* skutterudite Sn3Ir2S3: r2SCAN average electron effective mass 1.00 m₀
* wurtz-stannite Ag2CdSnS4: HSE06 calculated energy gap 1.41 eV
* CeUZn2Sb2O2 (#99): r2SCAN unsigned on-site spin magnetic moment (Ce, w/ SOC) 0.98 Bohr magnetons, unsigned on-site spin magnetic moment (U, w/ SOC) 2.08 Bohr magnetons, total spin moment M_spin with spin–orbit coupling (SOC) 3.84 μB per formula unit
* CsRb2KSb2O5 (#8): r2SCAN non-SOC r2SCAN band gap 3.19 eV
* Ca2PdAg (P21/m): r2SCAN C44 27.7 GPa, C55 17.6 GPa, C66 27.9 GPa, C15 5.1 GPa, C25 -0.1 GPa, C35 1.2 GPa
* C2H3O3PPb (#148): r2SCAN non-SOC r2SCAN band gap 4.19 eV
* CuAuIn2Te4 (#121): r2SCAN+rVV10 bulk elastic modulus 52 GPa
* Ti2CoRhAs2 (Pm): r2SCAN E_form -0.92 eV/atom
* C12H10ClFN2O2 (#2): r2SCAN+rVV10 C11 21.3 GPa, C12 6.6 GPa, C13 5.2 GPa, C22 16.8 GPa, C23 15.0 GPa, C33 29.4 GPa
* Ti5Rh6Sn (#71): r2SCAN crystallographic density D_x 8.97 g/cc
* Tl2Tb2HfSe6 (C2/m): r2SCAN+rVV10 E_form -1.57 eV/atom
* Hf2Al (#194): r2SCAN 5d-projected local density of states at the Fermi level per eV per hafnium atom 0.96, 3p-projected local density of states at the Fermi level per eV per aluminum atom 0.21
* La2MnIr4P3 (P-4m2): r2SCAN DOS at E_F 0.47 per eV per atom
* Na2CaPbF8 (Pmmm): r2SCAN electron effective mass for density of states calculations 1.1 m₀, conduction-band effective DOS at 300 K 3e+19 cm^-3, effective mass of holes 2.6 m₀, m*_DOS,h 7.7 m₀, N_v at 300 K 5.4e+20 cm^-3, splitting of the top two valence bands 0.46 eV
* K3Li2NbF9 (#164): r2SCAN shifted to the HSE06 gap n_∞ 1.48, optical dielectric constant 2.18, index of refraction at 589 nm 1.49, double refraction at long wavelengths 0.005, 589 nm birefringence 0.009, direct optical absorption onset E_onset at 1 μm⁻¹ 2.34 eV
* RbLi(NH2)2 (#62): r2SCAN+rVV10 K/G 1.78, longitudinal sound velocity 4.15 km/s, S-wave velocity V_S 2.35 km/s, average speed of sound 2.62 km/s, characteristic Debye temperature Θ 359 K, minimum lattice thermal conductivity κ_min 1.0 W/m-K
* Nb3CrGa2C2 (#156): r2SCAN ρ × λ (worst axis) 64.4 ×10⁻¹⁶ Ω m², degree of transport spin polarisation 3 %
* Ca4BiAsN (Cmcm): r2SCAN+rVV10 unscreened plasma frequency 2.40 eV, root-mean-square Fermi velocity 3.56 ×10⁵ m/s, ρλ 32.8 ×10⁻¹⁶ Ω m², minimum unscreened plasma frequency 2.05 eV, largest intraband plasma frequency 2.57 eV, resistivity × MFP along the best axis 29.1 ×10⁻¹⁶ Ω m²
* LaBiSe (I4/mmm): r2SCAN+rVV10 unscreened Drude plasma energy 4.87 eV, minimum unscreened plasma energy over polarizations 0.42 eV, lowest plasmon energy 13.70 eV, solar absorptance of an opaque sample 47 %, daylight transmittance of a 10 nm film 53 %, width of the hyperbolic region 1.48 eV
* C14H6Dy2K2O18 (P-1): HSE06 (remark: 4f levels left out) calculated E_g (direct) 4.52 eV
* SrHf2Pt2 (#139): r2SCAN calculated band gap including spin-orbit coupling 0.00 eV
* AgGa6Al2 (P-6m2): r2SCAN DOS at E_F 0.40 per eV per atom
* Ca(O2)Br (#12): r2SCAN distance between nearest oxygen atoms 1.34 angstrom, Ca–O nearest-neighbor distance 2.38 angstrom, Ca–Br nearest-neighbor distance 2.99 angstrom
* Ti2RhGa2 (P4/mbm): r2SCAN 3d-projected local density of states at the Fermi level per eV per titanium atom 1.17, 4d-projected local density of states at the Fermi level per eV per rhodium atom 0.57, 4s-projected local density of states at the Fermi level per eV per gallium atom 0.026, 4p-projected local density of states at the Fermi level per eV per gallium atom 0.15
* Pb2PdF6 (Cmce): r2SCAN E_form -2.19 eV/atom
* Sc4Hf3O12 (P1): r2SCAN mean net atomic charge of Sc from Bader analysis 2.12 e, mean net atomic charge of Hf from Bader analysis 2.71 e, mean net atomic charge of O from Bader analysis -1.38 e
* Hf4N3 (#12): r2SCAN n(Hf 5d) per atom summed over filled states 2.6, Hf 5d-band center vs. E_F (occupied states) -3.35 eV, n(N 2p) per atom summed over filled states 4.1, N 2p-band center vs. E_F (occupied states) -5.42 eV
* Sr2NiIrO6 (#1): r2SCAN+U G 41.1 GPa, E 113 GPa, Poisson coefficient 0.38, crystallographic density D_x 7.12 g/cc, bulk modulus of elasticity 151 GPa, A_U 3.0
* VHBr4 (C2/c): r2SCAN+U+rVV10 magnetic moment on the vanadium atom 1.86 Bohr magnetons
* BaAu2Bi2 (#129): r2SCAN+rVV10 ρ × λ (worst axis) 54.9 ×10⁻¹⁶ Ω m²
* C6H8FeKN3O10 (P2/c): r2SCAN+U+rVV10 energy offset ΔE to the next same-spin valence band 0.00 eV
* (NHXeSF5)(AsF6) (#2): r2SCAN+rVV10 EFG tensor eigenvalue V_zz for Xe 181 ×10²¹ V/m², EFG asymmetry parameter η at the Xe site 0.06, Xe quadrupolar coupling constant C_Q (absolute value) 498 MHz, highest nuclear quadrupole resonance frequency of xenon 249 MHz, EFG tensor eigenvalue V_zz for S -4.83 ×10²¹ V/m², EFG asymmetry parameter η at the S site 0.11